{"formula": "AgCd", "sg": "P4/mmm", "xc": "DFT-PBEsol", "in-plane ρ0 × λ (⊥ c) [10⁻¹⁶ Ω m²]": 8.762, "(ρλ)_c [10⁻¹⁶ Ω m²]": 8.803}
{"formula": "SrCu₂Ge", "sg": "R3̄m, rhombohedral", "case": "cell parameters taken from SrCu₂Sn", "xc": "DFT-PBEsol", "in-plane ρ0 × λ (⊥ c) [10⁻¹⁶ Ω m²]": 17.49, "(ρλ)_c [10⁻¹⁶ Ω m²]": 39.95}
{"formula": "ZrMgSi", "sg": "P-6m2", "case": "on the lattice of ZrZnSi", "xc": "DFT-PBEsol", "in-plane ρ0 × λ (⊥ c) [10⁻¹⁶ Ω m²]": 42.96, "(ρλ)_c [10⁻¹⁶ Ω m²]": 41.70}
{"formula": "Si₃C", "sg": "P3m1, trigonal", "xc": "DFT-r2SCAN", "in-plane ρ0 × λ (⊥ c) [10⁻¹⁶ Ω m²]": 26.98, "(ρλ)_c [10⁻¹⁶ Ω m²]": 56.00}
{"formula": "Au₃Zn", "sg": "P6̄m2, hexagonal", "xc": "DFT-r2SCAN", "in-plane ρ0 × λ (⊥ c) [10⁻¹⁶ Ω m²]": 8.955, "(ρλ)_c [10⁻¹⁶ Ω m²]": 11.65}
{"formula": "AlScZr₂", "sg": "P4mm, tetragonal", "xc": "DFT-r2SCAN", "in-plane ρ0 × λ (⊥ c) [10⁻¹⁶ Ω m²]": 10.71, "(ρλ)_c [10⁻¹⁶ Ω m²]": 28.25}
{"formula": "CaTaIr", "sg": "P4/nmm", "xc": "DFT-PBEsol", "in-plane ρ0 × λ (⊥ c) [10⁻¹⁶ Ω m²]": 11.02, "(ρλ)_c [10⁻¹⁶ Ω m²]": 66.14, "isotropic Poisson ratio (VRH)": 0.314, "isotropic aggregate VP [km/s]": 3.743, "transverse acoustic velocity vT in polycrystalline form [km/s]": 1.950, "θD from the mean sound velocity [K]": 228.5}
{"formula": "CaPd2Sb", "sg": "R-3m", "xc": "DFT-PBEsol", "in-plane ρ0 × λ (⊥ c) [10⁻¹⁶ Ω m²]": 11.14, "isotropic Poisson ratio (VRH)": 0.275, "isotropic aggregate VP [km/s]": 3.638, "transverse acoustic velocity vT in polycrystalline form [km/s]": 2.027, "θD from the mean sound velocity [K]": 243.9}
{"formula": "Pd", "sg": "R3̄m, rhombohedral", "xc": "SG4", "in-plane ρ0 × λ (⊥ c) [10⁻¹⁶ Ω m²]": 3.909, "(ρλ)_c [10⁻¹⁶ Ω m²]": 7.371, "energy relative to the face-centred cubic (fcc) structure [meV/atom]": 19.25}
{"formula": "rock-salt ZrN", "sg": "Fm-3m", "case": "+1.2% uniaxial strain along [001]", "xc": "DFT-r2SCAN", "in-plane ρ0 × λ (⊥ c) [10⁻¹⁶ Ω m²]": 6.680, "(ρλ)_c [10⁻¹⁶ Ω m²]": 6.849, "ΔE vs. the undeformed cell [meV/atom]": 2.607, "applied uniaxial stress (σ > 0 for tension) [GPa]": 5.639}
{"formula": "PdCuAl₂", "sg": "P4/mmm, tetragonal", "xc": "DFT-r2SCAN", "in-plane ρ0 × λ (⊥ c) [10⁻¹⁶ Ω m²]": 10.88, "(ρλ)_c [10⁻¹⁶ Ω m²]": 11.20}
{"formula": "Pd₃Zn", "sg": "P6̄m2, hexagonal", "case": "cell parameters taken from Cu₃Zn", "xc": "DFT-r2SCAN", "in-plane ρ0 × λ (⊥ c) [10⁻¹⁶ Ω m²]": 5.544, "(ρλ)_c [10⁻¹⁶ Ω m²]": 12.73}
{"formula": "Ru2GeAl", "sg": "P4/mmm", "xc": "DFT-r2SCAN", "in-plane ρ0 × λ (⊥ c) [10⁻¹⁶ Ω m²]": 8.960, "(ρλ)_c [10⁻¹⁶ Ω m²]": 9.781}
{"formula": "LaPtNiAl", "sg": "R3m", "xc": "DFT-r2SCAN", "in-plane ρ0 × λ (⊥ c) [10⁻¹⁶ Ω m²]": 10.62, "(ρλ)_c [10⁻¹⁶ Ω m²]": 16.19}
{"formula": "YAuCu", "sg": "I4mm, tetragonal", "xc": "DFT-r2SCAN", "in-plane ρ0 × λ (⊥ c) [10⁻¹⁶ Ω m²]": 15.46, "(ρλ)_c [10⁻¹⁶ Ω m²]": 15.18}
{"formula": "SrPtAuIn", "sg": "R3m", "xc": "DFT-r2SCAN", "in-plane ρ0 × λ (⊥ c) [10⁻¹⁶ Ω m²]": 10.79, "(ρλ)_c [10⁻¹⁶ Ω m²]": 30.25}